Calculated properties

DFT (r2SCAN) gives tetragonal BiPt₄La₂Sb₃ (space group P4̄m2) a La-site Vzz of 1.60 ×10²¹ V/m², an EFG asymmetry (La) of 0.44, an absolute value of the nuclear quadrupole coupling constant of lanthanum of 7.96 MHz, a highest nuclear quadrupole resonance frequency of lanthanum of 1.67 MHz, a Bi-site Vzz of -33.3 ×10²¹ V/m² and an EFG asymmetry (Bi) of 0.00.
r2SCAN+U predicts that monoclinic GaCuTlF₆ (space group C2) has a Ga-site Vzz of 2.51 ×10²¹ V/m², an EFG asymmetry (Ga) of 0.63, an absolute value of the nuclear quadrupole coupling constant of gallium of 10.4 MHz and a highest nuclear quadrupole resonance frequency of gallium of 5.52 MHz.
DFT (r2SCAN) gives tetragonal Ni₂YGe₃ (space group I4/mmm) an Y-site Vzz of 0.88 ×10²¹ V/m² and an EFG asymmetry (Y) of 0.00.
DFT (r2SCAN) gives VPd8Al2 (space group C2/m) a V-site Vzz of -1.11 ×10²¹ V/m², an EFG asymmetry (V) of 0.68, an absolute value of the nuclear quadrupole coupling constant of vanadium of 1.40 MHz, a highest nuclear quadrupole resonance frequency of vanadium of 0.285 MHz, an Al-site Vzz of -1.05 ×10²¹ V/m² and an EFG asymmetry (Al) of 0.71.
DFT (r2SCAN) gives tetragonal Co₂MgSi (space group P4/mmm) a Mg-site Vzz of 0.48 ×10²¹ V/m², an EFG asymmetry (Mg) of 0.00, an absolute value of the nuclear quadrupole coupling constant of magnesium of 2.32 MHz, a highest nuclear quadrupole resonance frequency of magnesium of 0.695 MHz, a Co-site Vzz of 0.90 ×10²¹ V/m² and an EFG asymmetry (Co) of 0.00.
r2SCAN+U gives Li6MnV3(PO4)6 (space group P1) a Mn-site Vzz of 1.64 ×10²¹ V/m², an EFG asymmetry (Mn) of 0.32, an absolute value of the nuclear quadrupole coupling constant of manganese of 13.1 MHz and a highest nuclear quadrupole resonance frequency of manganese of 3.86 MHz.
DFT (r2SCAN) gives orthorhombic Ga₂CoSr (space group Cmcm) a Sr-site Vzz of 5.87 ×10²¹ V/m², an EFG asymmetry (Sr) of 1, an absolute value of the nuclear quadrupole coupling constant of strontium of 43.3 MHz, a highest nuclear quadrupole resonance frequency of strontium of 6.60 MHz, a Co-site Vzz of -2.77 ×10²¹ V/m² and an EFG asymmetry (Co) of 0.15.
DFT (r2SCAN) gives Ba2AgIn3Sn4 (space group P-4m2) a Ba-site Vzz of -1.84 ×10²¹ V/m², an EFG asymmetry (Ba) of 0.51, an absolute value of the nuclear quadrupole coupling constant of barium of 10.5 MHz, a highest nuclear quadrupole resonance frequency of barium of 5.47 MHz, an Ag-site Vzz of -2.00 ×10²¹ V/m² and an EFG asymmetry (Ag) of 0.00.
DFT (r2SCAN) predicts that PbYbF7 (space group P21) has a Pb-site Vzz of -6.06 ×10²¹ V/m² and an EFG asymmetry (Pb) of 0.77.
r2SCAN+U+rVV10 predicts that trigonal NiLiCs₂Br₆ (space group P3̄m1) has a Cs-site Vzz of 4.32 ×10²¹ V/m², an EFG asymmetry (Cs) of 0.00, an absolute value of the nuclear quadrupole coupling constant of cesium of 0.358 MHz, a highest nuclear quadrupole resonance frequency of cesium of 0.077 MHz, a Li-site Vzz of 0.02 ×10²¹ V/m² and a Ni-site Vzz of -0.02 ×10²¹ V/m².
DFT (r2SCAN) predicts that Ag2MgSiS4 (space group I-4) has a Mg-site Vzz of -0.38 ×10²¹ V/m², an EFG asymmetry (Mg) of 0.00, an absolute value of the nuclear quadrupole coupling constant of magnesium of 1.83 MHz, a highest nuclear quadrupole resonance frequency of magnesium of 0.549 MHz, a Si-site Vzz of -0.04 ×10²¹ V/m² and an EFG asymmetry (Si) of 0.00.
DFT (r2SCAN) predicts that monoclinic Li₆YB₃O₉ (space group P2₁/c) has an Y-site Vzz of 4.59 ×10²¹ V/m² and an EFG asymmetry (Y) of 0.37.
DFT (r2SCAN) predicts that tetragonal Al₂Zn₂Mg (space group I4/mmm) has a Mg-site Vzz of 0.41 ×10²¹ V/m², an EFG asymmetry (Mg) of 0.00, an absolute value of the nuclear quadrupole coupling constant of magnesium of 1.97 MHz, a highest nuclear quadrupole resonance frequency of magnesium of 0.590 MHz, a Zn-site Vzz of -6.21 ×10²¹ V/m² and an EFG asymmetry (Zn) of 0.00.
r2SCAN+U+rVV10 predicts that Rb2AgCuCl6 (space group I4/mmm) has a Cu-site Vzz of -8.30 ×10²¹ V/m², an EFG asymmetry (Cu) of 0.06, an absolute value of the nuclear quadrupole coupling constant of copper of 44.1 MHz and a highest nuclear quadrupole resonance frequency of copper of 22.1 MHz.
DFT (r2SCAN) gives hexagonal AlScSi (space group P6̄2m) a Sc-site Vzz of 0.19 ×10²¹ V/m², an EFG asymmetry (Sc) of 0.87, an absolute value of the nuclear quadrupole coupling constant of scandium of 1.02 MHz, a highest nuclear quadrupole resonance frequency of scandium of 0.201 MHz, an Al-site Vzz of -0.51 ×10²¹ V/m² and an EFG asymmetry (Al) of 0.10.
r2SCAN+U predicts that Ba3Fe2InO8 (space group P-3m1) has a Fe-site Vzz of -6.36 ×10²¹ V/m², an EFG asymmetry (Fe) of 0.40, an In-site Vzz of -3.07 ×10²¹ V/m², an EFG asymmetry (In) of 0.13, an absolute value of the nuclear quadrupole coupling constant of indium of 57.3 MHz and a highest nuclear quadrupole resonance frequency of indium of 9.53 MHz.